{"compound": "Y2NiZn", "system": "(110) surface slab, about 10 Å thick, with Lu for the outermost Y", "method": "DFT (PBEsol)", "electronic density of states near the Fermi level (within about 0.2 eV) [states/eV per atom]": 0.677}
{"compound": "SrRh2Zn", "system": "(11-20) surface slab, about 11 Å thick (on the ordered crystal's own axes), with Co for the outermost Rh", "method": "DFT (PBEsol)", "electronic density of states near the Fermi level (within about 0.2 eV) [states/eV per atom]": 0.920, "degree of spin polarisation around EF [%]": -52.52, "max. atomic spin moment ms [μB]": 1.595}
{"compound": "orthorhombic Ta5NbMo6", "space_group": "Immm", "system": "(001) facet, 13.5 Å film", "method": "HSE06 hybrid DFT", "electronic density of states near the Fermi level (within about 0.2 eV) [states/eV per atom]": 0.667}
{"compound": "monoclinic Nb3Al8", "space_group": "C2/m", "system": "(100) facet, 13.8 Å film", "method": "r2SCAN meta-GGA", "electronic density of states near the Fermi level (within about 0.2 eV) [states/eV per atom]": 0.344}
{"compound": "tetragonal PtCu", "space_group": "I41/amd", "system": "(001) facet, 3.8 Å film", "method": "r2SCAN meta-GGA", "electronic density of states near the Fermi level (within about 0.2 eV) [states/eV per atom]": 1.043}
{"compound": "Ta2Al3", "system": "(100) surface slab, about 9 Å thick, with Cu for the outermost Al", "method": "DFT (PBEsol)", "electronic density of states near the Fermi level (within about 0.2 eV) [states/eV per atom]": 0.526}
{"compound": "tetragonal Ti2Rh4Ni2B", "space_group": "I4/mmm", "system": "(101) facet, 17.7 Å film", "method": "r2SCAN meta-GGA", "electronic density of states near the Fermi level (within about 0.2 eV) [states/eV per atom]": 0.805}
{"compound": "tetragonal Au8Sn", "space_group": "I4/mmm", "method": "DFT (PBEsol)", "electronic density of states near the Fermi level (within about 0.2 eV) [states/eV per atom]": 0.316}
{"compound": "PdAu3Cu2In3", "space_group": "P-62m", "system": "(10-10) surface, 19.8 Å film", "method": "vdW-DF3-opt1", "remark": "doubtful", "electronic density of states near the Fermi level (within about 0.2 eV) [states/eV per atom]": 0.337}
{"compound": "hexagonal Ti3Ni3Ge2Si", "space_group": "P-62m", "system": "(10-10) facet, 5.3 Å film", "method": "BEEF-vdW", "electronic density of states near the Fermi level (within about 0.2 eV) [states/eV per atom]": 1.260}
{"compound": "tetragonal VWSn", "space_group": "I4/mmm", "system": "(110) facet, 6.7 Å film", "method": "DFT (PBEsol)", "electronic density of states near the Fermi level (within about 0.2 eV) [states/eV per atom]": 0.993, "degree of spin polarisation around EF [%]": -8.66, "max. atomic spin moment ms [μB]": 0.832}
{"compound": "Zr4CuC2N", "space_group": "R-3m", "system": "(11-20) surface, 6.6 Å film", "method": "DFT (PBEsol)", "electronic density of states near the Fermi level (within about 0.2 eV) [states/eV per atom]": 0.503}
{"compound": "monoclinic Ta2Te2Se", "space_group": "C2/m", "method": "rVV10", "electronic density of states near the Fermi level (within about 0.2 eV) [states/eV per atom]": 0.431}
{"compound": "CaAg3In", "space_group": "I4mm", "system": "(100) surface, 10.3 Å film", "method": "rev-vdW-DF2", "electronic density of states near the Fermi level (within about 0.2 eV) [states/eV per atom]": 0.508}
{"compound": "Be4B", "space_group": "P4/nmm", "system": "(100) surface, 6.7 Å film", "method": "r2SCAN+D3(BJ)", "electronic density of states near the Fermi level (within about 0.2 eV) [states/eV per atom]": 0.166}
{"compound": "CrWN2", "space_group": "R3m", "system": "(11-20) surface, 4.3 Å film", "method": "r2SCAN meta-GGA", "remark": "not the ground state", "electronic density of states near the Fermi level (within about 0.2 eV) [states/eV per atom]": 0.499, "degree of spin polarisation around EF [%]": 40.00}